Compound  Space group  Method  Remark  Enthalpy of formation [eV atom⁻¹]
Ca₂TaPbO₆  R3  HSE06  doubtful: it includes the strain energy of another functional's geometry  -2.5
Ag₂HgSiS₂Se₂  C2  HSE06  doubtful: it includes the strain energy of another functional's geometry  -0.4
Zr2S3Se  Pm  PET-OMAD-S (machine-learned potential)  doubtful: it includes the strain energy of another functional's geometry  -1.5
Fe₆AlSn  P4/mmm  r²SCAN  doubtful: it includes the strain energy of another functional's geometry  0.0